First-principles data

compound & space group & case & theory & remark & result \\
\hline
Pb2FeAsO6 & Fm-3m & - & PBEsol+DMFT & not the ground state & largest lasting magnetic moment of any d shell in the paramagnetic regime 4.682 μ_B; largest unscreened (instantaneous) d-shell local moment 4.713 μ_B \\
MnCr6Al6 & Immm & - & PBEsol+DMFT & - & largest lasting magnetic moment of any d shell in the paramagnetic regime 3.391 μ_B; largest unscreened (instantaneous) d-shell local moment 3.584 μ_B \\
VSn2PtS8 & P-3m1 & - & PBEsol+DMFT & - & largest lasting magnetic moment of any d shell in the paramagnetic regime 0.980 μ_B; largest unscreened (instantaneous) d-shell local moment 1.913 μ_B; quasiparticle mass enhancement 1/Z 1.923 \\
3R-molybdenum disulfide & - & - & PBEsol+DMFT & - & largest lasting magnetic moment of any d shell in the paramagnetic regime 0.044 μ_B; largest unscreened (instantaneous) d-shell local moment 1.720 μ_B \\
YMnPdP2 & I-4m2 & same cell size and shape as YMnNiP2 & PBEsol+DMFT & - & largest lasting magnetic moment of any d shell in the paramagnetic regime 0.761 μ_B; largest unscreened (instantaneous) d-shell local moment 2.011 μ_B; quasiparticle mass enhancement 1/Z 1.583 \\
SrMoF6 & Fm-3m & - & PBEsol+DMFT & - & largest lasting magnetic moment of any d shell in the paramagnetic regime 1.851 μ_B; largest unscreened (instantaneous) d-shell local moment 2.077 μ_B \\
MnAuCu & I4mm & - & PBEsol+DMFT & - & largest lasting magnetic moment of any d shell in the paramagnetic regime 3.696 μ_B; largest unscreened (instantaneous) d-shell local moment 3.808 μ_B \\
LaFe4Al8 & I4/mmm & -2.25% equibiaxial strain in (001), other strain components zero & PBEsol+DMFT & - & largest lasting magnetic moment of any d shell in the paramagnetic regime 0.952 μ_B; largest unscreened (instantaneous) d-shell local moment 1.903 μ_B; quasiparticle mass enhancement 1/Z 2.458 \\
MnNiSn & Cmcm & - & PBEsol+DMFT & - & largest lasting magnetic moment of any d shell in the paramagnetic regime 3.407 μ_B; largest unscreened (instantaneous) d-shell local moment 3.574 μ_B \\
LaFeCN & P4/nmm & P = 10 GPa & PBEsol+DMFT & - & largest lasting magnetic moment of any d shell in the paramagnetic regime 0.235 μ_B; largest unscreened (instantaneous) d-shell local moment 1.732 μ_B; quasiparticle mass enhancement 1/Z 1.387 \\
Rb4ZrTiBi4 & I222 & - & PBEsol+DMFT & - & largest lasting magnetic moment of any d shell in the paramagnetic regime 0.208 μ_B; largest unscreened (instantaneous) d-shell local moment 1.611 μ_B \\
Nb2MnCu9 & P4/mmm & on the lattice of Nb2MnPt9 & PBEsol+DMFT & - & largest lasting magnetic moment of any d shell in the paramagnetic regime 3.724 μ_B; largest unscreened (instantaneous) d-shell local moment 3.794 μ_B \\
MnOs4Co2Pd & I4/mmm & - & PBEsol+DMFT & - & largest lasting magnetic moment of any d shell in the paramagnetic regime 2.487 μ_B; largest unscreened (instantaneous) d-shell local moment 2.925 μ_B \\
Fe2CoMn3 & P2/m & - & PBEsol+DMFT & - & largest lasting magnetic moment of any d shell in the paramagnetic regime 0.868 μ_B; largest unscreened (instantaneous) d-shell local moment 2.212 μ_B; quasiparticle mass enhancement 1/Z 1.865 \\
Ru4FeAl3 & P4/mmm & -2.25% uniaxial strain parallel to [001] & PBEsol+DMFT & - & largest lasting magnetic moment of any d shell in the paramagnetic regime 2.302 μ_B; largest unscreened (instantaneous) d-shell local moment 2.621 μ_B; quasiparticle mass enhancement 1/Z 1.638 \\
copper carbodiimide & R-3m & -3% uniaxial strain parallel to [0001] & PBEsol+DMFT & - & largest lasting magnetic moment of any d shell in the paramagnetic regime 0.039 μ_B; largest unscreened (instantaneous) d-shell local moment 0.522 μ_B; quasiparticle mass enhancement 1/Z 1.034 \\